DFT results

* In2B2AsP3 (P3m1): TASK density of states within about 0.2 eV of the Fermi level 0.259 states/eV per atom
* nickel ditelluride (Pnnm): DFT (PBEsol) density of states within about 0.2 eV of the Fermi level 0.603 states/eV per atom
* MgIr2Sn2 (P-3m1), +0.75% biaxial strain in the (11-20) plane: OFR2 density of states within about 0.2 eV of the Fermi level 0.391 states/eV per atom, energy relative to the unstrained cell 1.565 meV/atom, mean in-plane stress, positive in tension 1.730 GPa
* Nb3VZn2C2 (P3m1): MS-B86bl density of states within about 0.2 eV of the Fermi level 0.438 states/eV per atom
* CuAl (P6/mmm), on the lattice of NiAl: r2SCAN+SOC density of states within about 0.2 eV of the Fermi level 0.254 states/eV per atom
* ScPtPd2 (P4/mmm): r2SCAN+SOC density of states within about 0.2 eV of the Fermi level 0.665 states/eV per atom, mean Fermi velocity 3.843 10⁵ m/s
* SrMgPt2Ga4 (Amm2): DFT (PBEsol) density of states within about 0.2 eV of the Fermi level 0.332 states/eV per atom, shear modulus (Hill average) 36.29 GPa, Young's modulus (Hill average) 94.63 GPa, Poisson's ratio (Hill average) 0.304, longitudinal speed of sound in a polycrystal 3.836 km/s, transverse speed of sound in a polycrystal 2.036 km/s
* Ta2Mo (P-3m1): rev-vdW-DF2 density of states within about 0.2 eV of the Fermi level 0.949 states/eV per atom